According to rev-vdW-DF2, the reaction AlH3(N(CH3)3)* → AlH3* + N(CH3)3* on Ru(0001) precovered with 1.3 hfac per nm² (1.59 nm² cell, hfac: hexafluoroacetylacetonate) (remark: this method missed its lab check on clean surfaces' barriers; it may split as it lands) has a forward barrier E$_{a}$,fwd, referenced to the adsorbed reactant of 1.89 eV. At the r²SCAN on HSE06 geometries level, the Sr$_{Hf}$ defect in monoclinic hafnium dioxide (space group P2$_{1}$/c, #14) (charge -1, spin 1/2, about C1 symmetry, nucleus: O with 2 Hf at 2.02 to 2.09 Å, 1 O at 2.09 Å and 1 Sr at 2.38 Å, with the most spin) (remark: this charge is never the stable one; in a test radical the isotropic part was over 25% off the all-electron value) shows an isotropic hyperfine interaction with the oxygen-17 nucleus of -81.5 MHz and an anisotropic part b of the ¹⁷O hyperfine interaction (A∥ = a$_{iso}$ + 2b) of -87.0 MHz. According to binary-encounter-Bethe (BEB) theory on Hartree-Fock orbitals with an ωB97M-V threshold, gaseous GaCl2(NiPr2) (name: dichloro(diisopropylamido)gallium) (remark: not checked against measurements) has a total electron-impact ionization cross section at 70 eV of 25.8 Å², a total electron-impact ionization cross section at 100 eV of 25.2 Å², a total electron-impact ionization cross section at 200 eV of 20.2 Å², a total electron-impact ionization cross section at 500 eV of 12.0 Å² and a total electron-impact ionization cross section at 1000 eV of 7.38 Å². According to r²SCAN+rVV10, one Kr atom in amorphous MgAl2O4 (at one cell's bottleneck, in a ring of 4 Al, 2 Mg and 6 O atoms, centred 1.55 Å from the nearest atom of the undisturbed glass, closest contact Kr to Al 2.59 Å) (remark: a learned potential made the glass; bonds of the glass change; a lower path may be missing) has a jump length across the barrier of 4.4 Å, a largest net atomic displacement in the glass network on barrier crossing of 1.5 Å, an energy barrier for that single jump from its higher-energy side at coarser settings of 1.60 eV and an E$_{TS}$ − E(deeper site) for that single hop at coarser settings of 2.42 eV.